GaP, P interstitial, total spin moment of 0 μB in the +1 charge state and 1 μB in the 0 charge state, with a metastable structure in the +1 charge state by HISS (remark: other motions may carry the capture; such barriers missed their lab check, and real ones can be far lower) => Marcus capture barrier (electron capture at charge +1) 2.33 eV
SiHI2* on Si-precovered Ni-terminated δ-Ni2Si(100) (cell axes ordered b < a < c, 15.3 Si per nm²), simulation cell of 1.05 nm² in the surface plane by RPBE//rev-vdW-DF2 (remark: the same calculation in rev-vdW-DF2 missed its lab check on clean surfaces; an adsorbed state may be short-lived) => change in adsorption energy from the clean surface (positive if weaker) 1.36 eV
O3 on an amorphous Ta2O5 film surface with [OH] = 4.7 nm⁻², non-dissociative adsorption, θ = 0.79 nm⁻² by r2SCAN+rVV10 (remark: the gap nearly closes, so it's sensitive to the cell and method; one small patch, and a learned potential made the glass; the surface is metastable, as it has a lower form) => deformation energy of the surface 0.03 eV, deformation energy of the adsorbate 0.01 eV, interaction energy of the deformed adsorbate and surface -0.52 eV, nonlocal dispersion term of the adsorption energy -0.17 eV, zero-point energy change on adsorption 0.04 eV, highest harmonic wavenumber of the adsorbate 1176 cm-1
hydroxylated anatase TiO2(001), with 4.7 terminal OH per nm², N atom (in C4H12NSi; bonded to 2 C and Si) of the adsorbed product of the step O-H* + SiH2(NEt2)2 → O-SiH2(NEt2)* + HNEt2, coverage 0.78 per nm² by PBEsol ΔSCF on r2SCAN+rVV10 geometries (remark: its lab check passed, but had no case like this; the real surface's full reconstruction is left out; the product may have lower forms) => core-level N 1s binding energy (from the vacuum level of the adsorbate-free surface, calibrated to one measured line) 403.49 eV
corundum (Al2O3), Cr on the Al site, -1 charge state with 4 unpaired e⁻ by DFT-PBEsol (remark: sensitive to a small gap between the defect's levels) => stretching force constant between Cr and O (the 2 nearest O) 9.1 eV/Å², stretching force constant between Cr and O (the 3rd nearest O) 5.7 eV/Å², stretching force constant between Cr and O (the 4th nearest O) 4.2 eV/Å², stretching force constant between Cr and O (the 5th nearest O) 3.8 eV/Å², stretching force constant between Cr and O (the 6th nearest O) 2.8 eV/Å²
monoclinic HfO2 (space group P21/c), complex of Al on the Hf site and Al on the Hf site, total spin moment of 0 μB in the 0 charge state and 1 μB in the -1 charge state, with a metastable structure in the -1 charge state by DD-r2SCAN (remark: a lower electronic state was found; one charge is never the lowest (negative U); from an extrapolated curve; such values missed their lab check) => relaxation energy (charge -1, from the geometry of charge 0) 4.35 eV, Huang Rhys factor (charge -1, from the geometry of charge 0) 160
GaF3(01-12) with one added GaF3 unit, reaction Ga* + 3 F* + HCOOH(g) → GaF2(HCOO)(g) + HF(g) at the added Ga atom (originally bonded to 6 F), 2.01 nm² cell by rev-vdW-DF2//r2SCAN+rVV10 (remark: r2SCAN+rVV10 missed its lab check on which materials etch) => overall reaction energy per atom removed 1.77 eV
alpha-quartz SiO2 (space group P3221), complex of Hf on the Si site and an interstitial Cu atom, charge +1, atom: Hf with 4 O at 1.90 to 1.98 Å, part of the defect by DFT-r2SCAN => Bader charge of Hf (ground state) 2.58 e
bare silicon (001) surface with a 2×1 reconstruction, band of the antisymmetric Si-C stretch of C bonded to four Si (mixed with the bend of SiH bonded to C and two Si; skeletal bend at C bonded to four Si; one mode per cell) at the reacting site after the step SiH2Cl2(g) → SiHCl2* + H* (at the two atoms of one dimer (bare Si and bare C)), lateral cell size 2.4 nm² by rev-vdW-DF2 (remark: the product may have lower forms) => mean length of the stretching bonds 1.972 Å
inward diffusion of C at the W(100) surface, 1.2 C atoms/nm², from its most stable site up to 2.15 Å deep to that 2.15 to 4.3 Å deep by r2SCAN+rVV10 on rescaled rev-vdW-DF2 geometries (remark: not checked against measurements; not the effective barrier, as the route passes a lower minimum that would trap the atom) => energy of the saddle point relative to the starting site (without zero-point energy) 2.88 eV
F atom transfer from adsorbed AlH2F to the Al-terminated NiAl(100) surface, leaving AlH2* by optB88-vdW//rev-vdW-DF2 (remark: the same calculation in rev-vdW-DF2 missed its lab check) => activation barrier from the adsorbed reactant 0.37 eV, energy of the transition state relative to the gas-phase reactant -2.19 eV
Zn3MgSe4 (space group P-43m), Al on the Mg site, alloy with an ordered atomic arrangement by r2SCAN with HSE06 band edges (remark: this method missed its lab check) => highest stable charge 1 e, lowest stable charge 0.00 e
interstitial F near the a-HfO2/a-InGaZn4O7 interface, 1.9 Å into the amorphous InGaZn4O7 from interface 1, bonded to 2 Zn at charge -1 by DFT-HSE06 (remark: one site in one model; shallow levels aren't counted; includes a wider rearrangement of the stack; the defect moves or rebonds away from this site) => stable charge across the gap of amorphous InGaZn4O7 -1 e
clean TiN(100), etch step *NH2 + *NH → *N + NH3(g) (NH3 forming from NH2 and a neighbouring NH; once the site has reacted with 3 HCl), lateral cell area of 1.16 nm² by r2SCAN+rVV10 (remark: the initial surface may have a lower form; the reference surface relaxed to a lower form; the saddle covers only a later part of the step) => zero-point correction to the activation barrier -0.12 eV
Na-B co-doped wurtzite ZnO with 4.17% Na and 4.17% B on the cation sites, σ = 0, Zn44Na2B2O48 SQS (one configuration), homogeneous P reversal, wurtzite → h-BN-like → inverted wurtzite by r2SCAN+rVV10 => volume per cation site (at the transition state) 22.35 Å³, c/a ratio (at the transition state) 1.349, computed band gap (at the transition state) 1.41 eV
carbon-doped oxide (SiCOH) with one CH3 for every three Si (amorphous Si30C10O55H30 model), reaction Si-O + CH3OH → Si-OCH3 + H-O of one molecule with one Si-O bond, one typical bond, r = 1.64 Å, θ(Si–O–Si) = 132°, nearest neighbors of attacked Si: 3 O and 1 C, of leaving O: 2 Si by PBE0-D3(BJ) on r2SCAN+rVV10 geometries (remark: barely checked against measurements; the glass is a bond-switching model; probably about 0.2 eV too low, to judge by coupled cluster on molecules) => transition-state energy (relative to the free gas and the empty glass) 1.28 eV, activation barrier (from the molecule's lowest state beside the bond) 1.71 eV
HfSiO4 (space group I41/amd), interstitial Pt atom by r2SCAN with HSE06 band edges (remark: a further charge may be stable; a lower state may be missing) => highest stable charge 4 e, lowest stable charge -4 e
Ir(111), with a quarter layer of O in fcc hollows (2×2), surface O atom (bonded to Ir, and to W of the adsorbate; 0.8 Å above the adsorbate-free surface's top heavy atom) beside reacted WOCl4 (split into Cl3OW (on Ir and O) and Cl (on Ir)), coverage 0.98 per nm² by r2SCAN ΔSCF on r2SCAN+rVV10 geometries (remark: its lab check passed, but had no case like this; other products may be lower) => core-level O 1s binding energy (from the Fermi level, calibrated to one measured line) 530.29 eV
the gas-phase protolysis Ru(acac)2(CO)2 + N2H4 → Ru(NH2NH)(acac)(CO)2 + Hacac, Hacac: acetylacetone (enol), acac: acetylacetonate by PW6B95-D3(BJ)//ωB97X-D3(BJ) (remark: the same calculation in ωB97M-V missed its lab check on activation energies) => activation enthalpy at 298 K (from separated reactants, singlet path) 84.4 kJ/mol
amorphous Ga-Zn-O with Ga:Zn = 5:1, Zn atom (bonded to 4 O; 3.32 Å from the defect) at an O vacancy holding two H (charge +2; as one H on metal and a hydroxyl; the missing O was bonded to 3 Ga; nearest metals Ga at 1.8 Å, Ga at 2.0 Å, Ga at 2.2 Å, Ga at 3.1 Å and Zn at 3.6 Å) by LAK on r2SCAN geometries (remark: such values missed their lab check; a learned potential made the glass) => quadrupole coupling C_Q of ⁶⁷Zn -17.4 MHz
the aqueous equilibrium [Pt(OH)4(H2O)2] + C5H8O2 ⇌ [Pt(C5H7O2)(OH)3(H2O)2] + H2O, ligand, in any protonation state: acetylacetonate by r2SCAN-D4/SMD//B3LYP-D4 with 12 explicit outer waters (remark: not checked against measurements, and ωB97M-V/SMD's mean absolute error on binding constants is 2.5 log units) => log10 of the equilibrium constant at 25 °C 7.5
4H-SiC, complex of Mg on the Si site and P on the C site, 4H polytype, charge 0, Cs but nearly C3v symmetry, local vibrational mode: the highest of 4, mostly of atoms other than the defect's Mg by PBEsol at r2SCAN's lattice (remark: may lie within the host's longitudinal optical band) => harmonic wavenumber 943 cm-1
cleavage of the Ge–O bond by H3PO4 in water for the Ge(OH)3-OGe(OH)3 cluster model of GeO2, 1 extra explicit H2O, 1 M etchant, associative mechanism by r2SCAN-D4/SMD//B3LYP-D4 (remark: this method missed its lab check) => Gibbs energy of the product complex relative to the separated reactants (25 °C) 1.0 kJ/mol
freestanding ZrO2 membrane with (010) faces and 6 cation layers, derived from the polar oIII polymorph (Pca2_1), polar axis [001], H2O-covered surfaces (1 H2O/27 Å² each) by r2SCAN on r2SCAN+rVV10 geometries (remark: the same calculation in r2SCAN+rVV10 missed its lab check; the bare film is only metastable) => energy change from the bare film (per H2O taken up, negative if favorable) -1.797 eV